Relaxed structures from a DFT study of the reaction S-S + HCl → S-Cl + H-S of one molecule with one S-S bond in amorphous GeS2

They can include metastable forms, forms that only their symmetry keeps from distorting, and reference structures, such as a clean host or a free molecule. Many lattices were held, and may come from another functional. Learned potentials proposed many of the starting structures, and made any amorphous part.

A cell of the film with the gas or its products, at a minimum along the reaction's path (1 Cl, 34 Ge, 1 H and 68 S atoms), relaxed in r2SCAN+rVV10:
104
Lattice="14.2272 -0.506 -0.2694 -0.4962 14.2241 -0.0402 -0.2698 -0.0432 13.937" pbc="T T T"
Ge 9.975 1.504 0.134
Ge 2.502 8.87 0.137
Ge 12.84 3.184 0.19
Ge 6.916 1.49 0.26
S 13.671 1.194 0.804
S 4.8 1.589 0.843
S 8.583 10.088 0.777
S -0.07 5.413 1.056
S 8.704 6.361 1.201
S 11.871 8.571 1.257
S 10.97 3.243 1.372
Ge 11.048 6.122 1.611
S 5.751 8.113 1.552
S 5.393 11.878 1.559
S 8.349 1.158 1.83
S 5.483 4.965 1.965
Ge 7.973 8.258 1.963
S -0.277 12.123 1.964
S 2.64 9.416 2.33
Ge 4.832 9.893 2.443
Ge 4.58 3.032 2.542
S 2.375 2.687 2.65
Ge 12.594 10.213 2.693
S 10.718 11.048 3.537
S 2.149 6.275 3.588
Ge 1.234 11.409 3.607
Ge 5.856 12.294 3.681
S 12.029 0.276 3.826
S 8.018 12.7 3.821
S 13.646 3.53 3.85
S 11.426 6.305 3.92
Ge 1.644 4.174 4.132
Ge 6.242 4.929 4.088
S 8.326 8.524 4.141
S 8.42 4.719 4.425
S -0.255 9.743 4.357
S 4.591 13.952 4.411
S 5.53 2.87 4.541
S 5.286 10.324 4.57
Ge 9.458 6.686 4.751
Ge 11.429 12.595 4.961
Ge 13.112 1.771 5.11
S 5.44 6.587 5.353
Ge 3.253 6.201 5.523
S 13.376 12.024 5.903
Ge 8.089 13.347 5.93
S 8.277 1.337 5.966
S 2.565 4.17 6.171
S 0.735 1.407 6.297
S 11.511 2.431 6.502
Ge 4.768 13.495 6.582
S 10.032 12.686 6.729
S 2.9 12.334 6.836
S 9.532 7.412 6.898
S 2.531 7.849 6.856
S 13.084 5.846 7.05
S 13.548 13.682 7.117
S 6.564 12.285 7.16
S 7.06 4.076 7.59
Ge 7.181 1.868 7.815
S 5.093 1.047 7.927
Ge 12.435 3.882 7.911
Ge 11.23 6.573 8.07
S 5.771 8.413 8.227
Ge 3.806 7.493 8.642
S 3.86 5.304 9.037
Ge 2.645 12.229 9.031
S 10.715 4.64 9.111
S 0.783 11.01 9.076
S -0.204 3.199 9.216
Cl 11.746 11.65 9.217
Ge 5.96 4.675 9.44
H 10.963 12.647 9.417
S 12.026 8.153 9.474
S 8.632 9.382 9.457
S 8.456 1.308 9.594
S 2.563 -0.048 9.976
S 4.566 11.581 9.999
Ge 6.926 8.105 10.098
S 2.659 8.375 10.336
S 7.365 5.961 10.611
S 5.255 2.939 10.673
Ge 10.34 8.817 10.773
S 0.43 11.121 11.092
Ge 7.071 1.798 11.247
S 0.077 6.137 11.196
Ge 4.104 9.787 11.22
S 13.467 -0.183 11.264
Ge -0.249 3.956 11.291
Ge 0.622 13.333 11.411
S 6.002 8.919 11.949
S 11.989 3.077 11.979
S 10.915 10.526 12.125
S 6.496 0.021 12.445
S 1.443 3.079 12.438
S 9.709 7.405 12.39
S 7.871 3.028 12.99
Ge 0.379 1.25 13.216
S 3.286 10.543 13.151
Ge 0.571 6.539 13.309
S 1.36 13.837 13.468
S 0.091 8.708 13.556
S 2.784 6.701 13.723
Ge 10.08 9.198 13.701

A cell of the film with the gas or its products, at a minimum along the reaction's path (1 Cl, 34 Ge, 1 H and 68 S atoms), relaxed in r2SCAN+rVV10:
104
Lattice="14.2272 -0.506 -0.2694 -0.4962 14.2241 -0.0402 -0.2698 -0.0432 13.937" pbc="T T T"
Ge 9.883 1.543 0.135
Ge 6.833 1.534 0.246
Ge 12.776 3.192 0.206
Ge 2.468 8.942 0.181
S 8.617 10.078 0.709
S 13.55 1.171 0.795
S 4.718 1.64 0.809
S -0.132 5.402 1.129
S 8.608 6.341 1.168
S 13.602 11.647 1.226
S 11.801 8.544 1.305
S 10.904 3.27 1.386
Ge 10.96 6.075 1.534
S 5.725 8.185 1.536
S 5.409 11.949 1.55
S 8.255 1.239 1.833
Ge 7.961 8.273 1.924
S 5.389 5.018 1.955
S 2.6 9.586 2.337
Ge 4.821 9.972 2.434
Ge 4.51 3.073 2.518
S 2.313 2.725 2.645
Ge 12.386 10.369 2.554
Ge 1.024 11.944 3.116
S 10.559 11.15 3.514
S 1.988 6.317 3.649
Ge 5.837 12.371 3.679
S 11.381 6.202 3.838
S 7.99 12.819 3.82
S 13.627 3.296 3.96
S 12.688 -0.219 4.106
Ge 6.165 4.963 4.07
S 8.33 8.508 4.103
Ge 1.59 4.179 4.166
S -0.293 10.372 4.313
S 8.338 4.707 4.392
S 4.501 13.978 4.401
S 5.474 2.892 4.507
S 5.306 10.386 4.558
Ge 9.432 6.641 4.693
Ge 13.394 1.53 5.323
S 5.367 6.641 5.312
Ge 11.421 12.259 5.271
Ge 3.184 6.247 5.532
Ge 8.05 13.436 5.933
S 8.244 1.425 5.976
S 2.576 4.195 6.174
S 12.729 10.798 6.442
S 11.657 2.115 6.596
Ge 4.708 13.54 6.574
S 1.022 1.455 6.695
S 9.515 7.336 6.847
S 13.011 5.691 6.928
S 2.492 7.869 6.915
S 2.861 12.372 6.903
S 9.93 12.779 6.871
S 6.518 12.354 7.137
S 6.988 4.128 7.614
S 0.06 -0.01 7.749
Ge 7.121 1.921 7.814
S 5.032 1.104 7.902
Ge 12.433 3.75 7.885
Ge 11.19 6.43 7.993
S 5.772 8.307 8.25
Cl 12.073 11.29 8.366
H 13.857 0.27 8.498
Ge 3.779 7.459 8.681
S 10.663 4.486 9.017
S 3.776 5.268 9.055
Ge 2.756 12.203 9.113
S 0.922 10.964 9.151
S -0.091 3.308 9.274
S 12.027 7.95 9.429
S 8.652 9.242 9.415
Ge 5.876 4.659 9.476
S 8.386 1.311 9.581
S 4.707 11.486 9.956
Ge 6.922 8.037 10.129
S 2.753 -0.123 10.198
S 2.715 8.32 10.433
S 5.175 2.903 10.678
S 7.262 5.896 10.716
Ge 10.364 8.668 10.715
S 0.381 11.096 11.121
S 13.477 -0.252 11.231
Ge 7.01 1.789 11.238
Ge 4.164 9.768 11.25
S 0.076 6.173 11.311
Ge -0.277 3.998 11.357
Ge 0.658 13.29 11.477
S 11.941 3.115 11.989
S 6.07 8.926 11.981
S 10.989 10.404 12.014
S 9.707 7.323 12.38
S 6.456 0.024 12.463
S 1.379 3.06 12.511
S 7.8 3.053 12.965
S 3.288 10.573 13.136
Ge 0.293 1.224 13.227
Ge 0.537 6.578 13.426
S 0.045 8.748 13.642
Ge 10.106 9.146 13.637
S 1.297 13.843 13.561
S 2.743 6.759 13.848

A cell of the film after the reaction (1 Cl, 34 Ge, 1 H and 68 S atoms), relaxed in r2SCAN+rVV10:
104
Lattice="14.2272 -0.506 -0.2694 -0.4962 14.2241 -0.0402 -0.2698 -0.0432 13.937" pbc="T T T"
Ge 9.898 1.533 0.13
Ge 6.848 1.519 0.237
Ge 12.777 3.191 0.205
Ge 2.471 8.934 0.19
S 8.6 10.097 0.705
S 13.556 1.171 0.791
S 4.731 1.638 0.796
S -0.129 5.398 1.134
S 8.613 6.358 1.155
S 11.788 8.564 1.287
S 13.636 11.643 1.282
S 10.904 3.268 1.383
Ge 10.966 6.098 1.52
S 5.721 8.183 1.535
S 5.403 11.942 1.557
S 8.267 1.215 1.824
S 5.399 5.018 1.945
Ge 7.958 8.284 1.917
S 2.6 9.57 2.352
Ge 4.82 9.966 2.445
Ge 4.524 3.069 2.507
S 2.325 2.724 2.636
Ge 12.387 10.362 2.574
Ge 1.036 11.886 3.188
S 10.559 11.146 3.529
S 1.998 6.31 3.65
Ge 5.835 12.366 3.686
S 11.388 6.226 3.826
S 7.987 12.814 3.829
S 13.636 3.294 3.958
S 12.667 -0.217 4.117
Ge 6.176 4.96 4.059
S 8.325 8.511 4.097
Ge 1.6 4.171 4.162
S -0.318 10.313 4.343
S 8.351 4.71 4.376
S 4.497 13.973 4.404
S 5.49 2.888 4.495
S 5.307 10.38 4.567
Ge 9.435 6.648 4.681
Ge 13.388 1.532 5.325
S 5.378 6.634 5.309
Ge 11.412 12.259 5.289
Ge 3.196 6.235 5.532
Ge 8.042 13.432 5.942
S 8.239 1.42 5.973
S 2.589 4.181 6.169
S 12.714 10.796 6.465
S 11.655 2.128 6.597
Ge 4.7 13.538 6.578
S 1.016 1.453 6.694
S 9.508 7.339 6.837
S 13.006 5.707 6.923
S 2.491 7.856 6.911
S 2.856 12.364 6.904
S 9.919 12.777 6.886
S 6.508 12.352 7.144
S 6.982 4.123 7.599
S 0.051 -0.008 7.752
Ge 7.117 1.918 7.811
S 5.028 1.102 7.906
Ge 12.434 3.765 7.883
Ge 11.184 6.442 7.988
S 5.761 8.313 8.245
Cl 12.07 11.311 8.388
H 13.85 0.275 8.501
Ge 3.774 7.456 8.682
S 10.663 4.499 9.016
S 3.78 5.266 9.06
Ge 2.751 12.198 9.115
S 0.915 10.962 9.156
S -0.089 3.323 9.268
S 12.017 7.967 9.422
S 8.636 9.264 9.404
Ge 5.883 4.659 9.467
S 8.396 1.317 9.572
S 4.699 11.482 9.965
Ge 6.92 8.04 10.119
S 2.752 -0.122 10.191
S 2.705 8.317 10.432
S 5.189 2.905 10.677
S 7.284 5.899 10.687
Ge 10.351 8.694 10.702
S 0.387 11.097 11.129
S 13.481 -0.246 11.227
Ge 7.024 1.79 11.234
S 0.068 6.182 11.314
Ge 4.158 9.759 11.254
Ge -0.276 4.006 11.353
Ge 0.66 13.293 11.476
S 11.943 3.119 11.987
S 6.06 8.904 11.979
S 10.972 10.431 12.003
S 6.467 0.018 12.449
S 9.692 7.349 12.367
S 1.382 3.067 12.506
S 7.814 3.046 12.964
S 3.29 10.564 13.145
Ge 0.299 1.23 13.223
Ge 0.536 6.574 13.43
Ge 10.088 9.172 13.625
S 1.298 13.845 13.559
S 0.048 8.745 13.652
S 2.744 6.751 13.849

A cell of the film with the gas or its products, at a minimum along the reaction's path (1 Cl, 34 Ge, 1 H and 68 S atoms), relaxed in r2SCAN+rVV10:
104
Lattice="14.2272 -0.506 -0.2694 -0.4962 14.2241 -0.0402 -0.2698 -0.0432 13.937" pbc="T T T"
Ge 10.421 9.233 -0.18
Ge 9.984 1.528 0.134
Ge 12.861 3.198 0.193
Ge 2.528 8.895 0.159
Ge 6.922 1.519 0.271
S 13.682 1.205 0.811
S 8.644 10.091 0.809
S 4.808 1.616 0.864
S -0.04 5.421 1.061
S 8.737 6.363 1.24
S 11.923 8.582 1.346
S 10.989 3.263 1.373
S 5.789 8.139 1.571
S 5.457 11.907 1.575
Ge 11.082 6.128 1.661
S 8.363 1.181 1.835
S 5.499 4.992 1.988
Ge 8.012 8.267 1.991
S -0.28 12.169 2.065
S 2.678 9.461 2.347
Ge 4.876 9.926 2.457
Ge 4.586 3.063 2.559
S 2.382 2.725 2.665
Ge 12.618 10.232 2.793
S 2.154 6.317 3.607
S 10.739 11.023 3.679
Ge 1.268 11.44 3.663
Ge 5.902 12.329 3.7
S 12.091 0.276 3.824
S 13.661 3.547 3.853
S 8.061 12.75 3.86
S 11.44 6.29 3.974
Ge 1.656 4.214 4.147
Ge 6.245 4.955 4.115
S 8.346 8.524 4.174
S -0.199 9.763 4.43
S 4.615 13.977 4.416
S 8.42 4.726 4.461
S 5.516 2.903 4.568
S 5.329 10.358 4.585
Ge 9.47 6.683 4.794
Ge 11.429 12.647 5.024
Ge 13.144 1.786 5.116
S 5.448 6.624 5.367
Ge 3.262 6.243 5.54
S 8.266 1.405 5.98
S 13.363 12.064 6.006
Ge 8.107 13.421 5.964
S 2.566 4.215 6.191
S 0.768 1.423 6.313
S 11.54 2.434 6.507
Ge 4.785 13.539 6.592
S 10.062 12.845 6.799
S 9.548 7.407 6.941
S 2.56 7.894 6.882
S 2.924 12.368 6.855
S 13.109 5.847 7.073
S 14.061 -0.47 7.221
S 6.584 12.342 7.184
S 7.054 4.129 7.623
Ge 7.178 1.921 7.837
S 5.091 1.094 7.93
Ge 12.463 3.877 7.925
Ge 11.252 6.561 8.099
H 12.18 11.116 8.22
S 5.814 8.413 8.262
Ge 3.833 7.52 8.667
S 10.737 4.622 9.124
S 3.858 5.332 9.065
S 0.828 11.024 9.101
Ge 2.685 12.257 9.051
S -0.166 3.206 9.226
Cl 11.712 11.669 9.287
Ge 5.955 4.703 9.48
S 12.062 8.132 9.499
S 8.678 9.377 9.517
S 8.452 1.344 9.606
S 2.604 -0.031 10.016
S 4.605 11.593 10.007
Ge 6.958 8.111 10.143
S 2.691 8.399 10.365
S 5.247 2.956 10.692
S 7.36 5.966 10.677
Ge 10.395 8.804 10.821
S 0.485 11.127 11.117
S 0.132 6.14 11.206
Ge 4.136 9.813 11.246
S 13.491 -0.184 11.265
Ge 7.069 1.824 11.26
Ge -0.213 3.96 11.302
Ge 0.65 13.34 11.435
S 12.02 3.09 11.981
S 6.032 8.95 11.982
S 11 10.501 12.174
S 9.774 7.395 12.446
S 6.5 0.046 12.461
S 1.469 3.071 12.452
S 7.873 3.055 13
Ge 0.39 1.249 13.225
S 3.318 10.569 13.178
Ge 0.61 6.55 13.32
S 1.364 13.834 13.502
S 0.119 8.719 13.567
S 2.818 6.727 13.751

A cell of the film with the gas or its products, at a minimum along the reaction's path (1 Cl, 34 Ge, 1 H and 68 S atoms), relaxed in r2SCAN+rVV10:
104
Lattice="14.2272 -0.506 -0.2694 -0.4962 14.2241 -0.0402 -0.2698 -0.0432 13.937" pbc="T T T"
Ge 10.449 9.132 -0.04
Ge 9.999 1.53 0.079
Ge 12.896 3.257 0.143
Ge 2.488 9.015 0.157
Ge 6.927 1.474 0.314
S 13.693 1.233 0.704
S 4.816 1.553 0.942
S 8.694 10.036 0.946
S -0.028 5.492 1.047
S 11.007 3.272 1.303
S 8.743 6.333 1.352
S 11.997 8.496 1.448
S 5.774 8.126 1.613
S 5.514 11.898 1.582
S 8.424 1.147 1.827
Ge 11.08 6.095 1.808
S 5.536 4.959 2.026
Ge 7.992 8.232 2.099
S -0.276 12.148 2.129
S 2.662 9.555 2.347
Ge 4.879 9.935 2.468
Ge 4.585 3.049 2.598
S 2.371 2.787 2.653
Ge 12.651 10.19 2.862
S 2.155 6.379 3.651
S 10.761 10.991 3.711
Ge 1.275 11.484 3.744
Ge 5.947 12.319 3.714
S 12.098 0.27 3.831
S 13.653 3.565 3.799
S 8.103 12.744 3.891
Ge 1.646 4.266 4.144
S 11.414 6.272 4.115
Ge 6.235 4.935 4.174
S 8.307 8.496 4.282
S 4.669 13.974 4.431
S 8.403 4.698 4.545
S -0.157 9.781 4.533
S 5.477 2.895 4.627
S 5.341 10.355 4.595
Ge 9.433 6.66 4.906
Ge 11.461 12.63 5.031
Ge 13.152 1.813 5.089
S 5.444 6.616 5.413
Ge 3.252 6.264 5.59
S 8.306 1.402 6.029
S 13.417 12.101 5.998
Ge 8.159 13.416 5.999
S 2.523 4.237 6.203
S 0.777 1.469 6.293
S 11.583 2.486 6.508
Ge 4.837 13.533 6.61
S 10.115 12.813 6.819
S 3.015 12.308 6.858
S 2.593 7.921 6.953
S 13.094 5.953 7.101
S 9.481 7.381 7.051
S 14.036 -0.416 7.185
S 6.636 12.339 7.212
S 7.117 4.127 7.719
Ge 7.205 1.909 7.884
Ge 12.524 3.942 7.904
S 5.113 1.08 7.956
H 0.626 11.098 7.961
Ge 11.23 6.579 8.171
S 5.868 8.41 8.334
Ge 3.891 7.499 8.712
S 3.874 5.296 9.007
S 10.779 4.594 9.13
S 1.183 10.539 9.06
Ge 2.714 12.176 9.052
S -0.017 3.361 9.155
Ge 5.949 4.685 9.539
S 12.048 8.115 9.605
S 8.723 9.329 9.597
S 8.447 1.294 9.662
S 13.157 11.253 9.681
Cl 11.231 12.042 9.732
S 1.91 14.083 9.846
S 4.649 11.635 10.02
Ge 6.969 8.13 10.246
S 2.894 8.281 10.54
S 5.222 2.923 10.718
S 7.235 5.977 10.844
S 13.247 0.257 11.018
Ge 10.394 8.767 10.956
Ge 0.079 13.422 10.989
S 0.297 6.187 11.185
Ge 7.044 1.79 11.296
Ge -0.115 4.022 11.268
Ge 4.223 9.868 11.305
S 12.078 3.279 11.929
S 6.151 9.129 12.07
S 10.98 10.442 12.345
S 1.519 3.044 12.428
S 6.477 0.013 12.498
S 9.767 7.328 12.556
S 7.837 3.033 13.028
Ge 0.291 1.25 13.051
S 3.189 10.708 13.085
S 0.856 13.53 13.131
Ge 0.628 6.638 13.319
S 0.109 8.816 13.469
S 2.813 6.844 13.847

A cell of the film after the reaction (1 Cl, 34 Ge, 1 H and 68 S atoms), relaxed in r2SCAN+rVV10:
104
Lattice="14.2272 -0.506 -0.2694 -0.4962 14.2241 -0.0402 -0.2698 -0.0432 13.937" pbc="T T T"
Ge 10.433 9.205 -0.157
Ge 9.978 1.56 0.085
Ge 12.871 3.269 0.116
Ge 2.5 8.961 0.133
Ge 6.911 1.484 0.311
S 13.64 1.237 0.691
S 4.793 1.537 0.912
S 8.669 10.064 0.863
S -0.031 5.488 1.009
S 8.703 6.347 1.228
S 10.991 3.317 1.29
S 11.982 8.563 1.326
S 5.753 8.139 1.527
Ge 11.049 6.123 1.645
S 5.377 11.9 1.595
S 8.403 1.197 1.835
S 5.485 4.938 2.001
Ge 7.975 8.241 2.001
S -0.271 12.198 2.22
S 2.61 9.515 2.314
Ge 4.819 9.898 2.447
S 2.337 2.743 2.639
Ge 4.548 3.02 2.575
Ge 12.591 10.201 2.809
S 2.119 6.343 3.629
S 10.692 11.009 3.626
Ge 5.819 12.28 3.728
S 12.025 0.262 3.808
S 13.617 3.542 3.787
S 7.975 12.71 3.835
Ge 1.189 11.415 3.858
S 11.403 6.271 3.954
Ge 1.609 4.229 4.124
Ge 6.229 4.888 4.131
S 8.285 8.477 4.187
S 8.406 4.676 4.46
S -0.289 9.705 4.493
S 4.499 13.867 4.53
S 5.482 2.84 4.582
S 5.278 10.284 4.58
Ge 9.437 6.646 4.789
Ge 11.405 12.607 4.989
Ge 13.102 1.785 5.065
S 5.433 6.565 5.376
Ge 3.238 6.222 5.554
S 8.237 1.305 6.005
S 13.344 12.052 5.976
Ge 8.08 13.322 5.954
S 0.729 1.424 6.249
S 2.51 4.196 6.17
S 11.539 2.46 6.492
Ge 4.743 13.388 6.689
S 10.036 12.731 6.762
S 9.512 7.383 6.931
S 2.612 7.888 6.933
S 13.09 5.914 6.997
S 2.938 12.134 7.069
S 13.999 -0.461 7.152
S 6.588 12.226 7.198
S 7.136 4.013 7.665
Ge 7.177 1.798 7.879
Ge 12.497 3.933 7.859
S 5.082 0.97 8.009
Ge 11.255 6.599 8.079
S 5.926 8.436 8.24
Ge 3.987 7.46 8.629
S 3.942 5.253 8.876
S -0.056 3.335 9.119
S 10.784 4.642 9.095
Ge 2.768 12.264 9.282
S 8.792 9.312 9.435
Ge 5.994 4.641 9.472
S 12.1 8.143 9.498
Cl 11.268 12.056 9.548
S 13.269 11.261 9.603
S 8.442 1.223 9.655
S 1.254 10.651 9.733
S 2.412 -0.014 9.929
Ge 7.055 8.123 10.132
S 4.748 11.707 10.153
S 3.135 8.139 10.559
S 5.244 2.917 10.693
S 7.281 5.966 10.741
Ge 10.443 8.819 10.839
S 13.175 0.249 11.005
H 1.581 10.576 11.046
Ge 0.049 13.467 10.952
S 0.314 6.159 11.132
Ge -0.144 4.001 11.231
Ge 7.052 1.766 11.286
Ge 4.381 9.819 11.296
S 12.048 3.302 11.903
S 6.348 9.144 11.998
S 10.952 10.523 12.222
S 1.475 3.011 12.403
S 9.793 7.389 12.438
S 6.484 0.005 12.51
Ge 0.227 1.232 13.038
S 7.827 3.036 13.008
S 3.26 10.622 13.052
S 0.775 13.498 13.113
Ge 0.623 6.613 13.265
S 0.134 8.805 13.383
S 2.799 6.787 13.825

A cell of the film with the gas or its products, at a minimum along the reaction's path (1 Cl, 34 Ge, 1 H and 68 S atoms), relaxed in r2SCAN+rVV10:
104
Lattice="13.7177 0.3392 -0.3942 0.3244 13.7285 0.0822 -0.3886 0.0841 14.7193" pbc="T T T"
S 10.021 8.02 0.038
S 12.738 10.026 -0.01
S 13.036 2.471 0.08
S 2.172 10.668 0.145
Ge 4.933 7.43 0.335
S 2.874 6.525 0.558
S 6.838 6.334 0.675
S 10.289 4.421 0.844
Ge 8.639 13.151 0.878
Ge 8.602 3.019 1.159
S 13.011 6.594 1.227
Ge 11.858 8.518 1.291
S 9.375 11.147 1.277
S 2.482 0.342 1.351
S 9.895 1.007 1.355
S 4.439 3.415 1.378
S 6.439 0.355 1.578
S 5.151 9.19 1.685
S 13.213 12.954 2.071
Ge 0.406 0.982 2.234
Ge 3.358 5.164 2.229
S 11.143 3.873 2.618
S 7.587 3.619 3.038
Ge 11.579 13.744 3.23
S 1.603 4.319 3.325
S 9.26 6.784 3.281
S 11.756 9.252 3.397
Ge 0.361 6.149 3.579
S 4.844 6.132 3.604
Ge 6.373 0.216 3.793
Ge 9.405 4.652 3.853
S 4.553 1.442 4.111
S 1.546 7.982 4.07
S 6.155 11.819 4.184
S 10.437 12.082 4.16
Ge 11.017 7.453 4.483
S 11.836 1.648 4.557
S 12.704 6.04 4.902
Ge 3.52 7.376 4.944
S 8.023 1.045 5.056
S 3.918 9.625 5.263
Ge 9.411 12.981 5.923
S 9.64 4.345 6.045
S 6.788 6.815 6.17
S 0.198 11.998 6.191
Ge 12.361 0.356 6.31
Ge 4.616 1.707 6.309
Ge 6.204 11.797 6.395
S 10.163 8.033 6.46
S 2.457 2.164 6.597
S 6.077 3.392 6.733
S 3.282 6.189 6.827
Ge 8.827 6.28 6.883
S 4.861 10.069 7.043
S 8.312 11.377 7.017
Ge 5.356 5.45 7.251
S 10.825 13.586 7.504
S 5.823 13.732 7.562
S 13.295 1.635 7.876
Ge 0.937 11.479 8.235
S 1.47 9.323 8.343
Ge 1.792 1.002 8.378
S 2.792 12.627 8.662
S 13.373 4.946 8.936
S 10.333 3.083 9.054
S 9.035 6.26 9.098
S 5.344 5.86 9.45
S 12.009 8.374 9.446
S 13.137 11.891 9.494
S 2.655 2.248 9.987
Ge 7.351 5.183 10.143
Ge 0.017 9.42 10.051
S 7.1 2.965 10.339
Ge 12.002 3.841 10.309
Cl 6.055 11.109 10.267
Ge 13.003 6.608 10.373
H 5.058 11.904 10.42
S 9.377 13.662 10.412
Ge 9.153 2.141 10.674
S 12.934 1.987 11.115
S 1.298 6.948 11.513
S 11.632 5.509 11.761
S 0.912 8.907 12.026
Ge 2.261 1.586 12.103
S 7.86 6.139 12.119
S 9.558 10.612 12.184
Ge 9.755 12.826 12.442
S 1.627 13.337 12.495
S 9.851 2.745 12.695
S 4.484 5.117 12.655
Ge 11.782 1.652 13.024
Ge 11.253 8.959 12.995
S 4.287 1.585 13.069
S 4.352 8.595 13.121
S 1.475 3.402 13.172
S 11.747 13.17 13.327
S 7.873 13.518 13.437
Ge 6.482 5.159 13.566
Ge 3.556 3.511 13.919
S 4.719 12.213 14.03
S 6.911 3.013 14.092
Ge 8.121 9.987 14.185
Ge 2.572 12.804 14.465
Ge 3.926 10.246 14.571

A cell of the film with the gas or its products, at a minimum along the reaction's path (1 Cl, 34 Ge, 1 H and 68 S atoms), relaxed in r2SCAN+rVV10:
104
Lattice="13.7177 0.3392 -0.3942 0.3244 13.7285 0.0822 -0.3886 0.0841 14.7193" pbc="T T T"
S 10.014 8.024 0.027
S 12.735 10.027 0
S 13.034 2.487 0.072
S 2.14 10.695 0.144
Ge 4.904 7.418 0.331
S 2.852 6.501 0.547
S 6.825 6.347 0.663
S 10.284 4.427 0.836
Ge 8.646 13.158 0.864
Ge 8.599 3.023 1.149
S 12.995 6.591 1.221
S 2.48 0.367 1.323
S 9.9 1.014 1.345
Ge 11.845 8.518 1.29
S 9.361 11.147 1.262
S 4.442 3.409 1.367
S 6.451 0.381 1.558
S 5.097 9.164 1.708
S 13.218 12.964 2.061
Ge 0.402 0.995 2.221
Ge 3.346 5.148 2.221
S 11.137 3.875 2.61
S 7.58 3.623 3.026
Ge 11.582 13.752 3.22
S 1.589 4.306 3.318
S 9.252 6.783 3.275
S 11.745 9.249 3.397
Ge 0.349 6.138 3.57
S 4.832 6.117 3.594
Ge 6.368 0.222 3.769
Ge 9.397 4.651 3.845
S 4.546 1.445 4.09
S 1.539 7.971 4.054
S 6.147 11.822 4.145
S 10.439 12.087 4.141
S 11.84 1.654 4.547
Ge 11.008 7.449 4.48
S 12.696 6.036 4.897
Ge 3.509 7.362 4.936
S 8.017 1.045 5.037
S 3.893 9.617 5.264
Ge 9.406 12.982 5.903
S 9.63 4.338 6.035
S 6.773 6.802 6.16
S 0.199 12.006 6.186
Ge 12.359 0.36 6.304
Ge 4.601 1.694 6.291
Ge 6.196 11.801 6.354
S 10.15 8.025 6.455
S 2.441 2.138 6.573
S 6.063 3.375 6.73
S 3.269 6.171 6.816
Ge 8.814 6.271 6.873
S 4.857 10.079 7.024
S 8.301 11.369 6.981
Ge 5.343 5.434 7.242
S 10.814 13.591 7.486
S 5.817 13.72 7.535
S 13.289 1.643 7.866
Ge 0.935 11.487 8.234
S 1.455 9.328 8.337
Ge 1.785 0.988 8.368
S 2.78 12.625 8.705
S 13.376 4.955 8.936
S 10.337 3.09 9.047
S 9.023 6.254 9.087
S 5.332 5.844 9.44
S 11.994 8.376 9.441
S 13.114 11.896 9.478
S 2.644 2.266 9.957
Ge -0.002 9.428 10.039
Ge 7.343 5.177 10.135
S 7.1 2.957 10.332
Ge 12.006 3.844 10.304
Ge 12.994 6.616 10.372
S 9.404 13.665 10.402
Ge 9.158 2.144 10.666
Cl 5.95 11.46 10.76
S 12.934 1.987 11.11
S 1.282 6.966 11.522
S 11.628 5.509 11.758
H 5.315 11.793 11.846
S 0.888 8.926 12.021
Ge 2.283 1.586 12.068
S 7.851 6.145 12.106
S 9.582 10.613 12.173
Ge 9.764 12.827 12.432
S 1.661 13.326 12.451
S 4.478 5.119 12.649
S 9.85 2.752 12.688
S 4.304 1.582 13.041
Ge 11.78 1.662 13.019
Ge 11.266 8.96 12.995
S 4.314 8.607 13.132
S 1.482 3.383 13.158
S 11.75 13.181 13.332
S 7.881 13.523 13.423
Ge 6.476 5.168 13.556
Ge 3.561 3.499 13.906
S 6.911 3.022 14.08
Ge 8.125 9.995 14.148
S 4.722 12.2 14.089
Ge 2.554 12.822 14.444
Ge 3.886 10.235 14.604
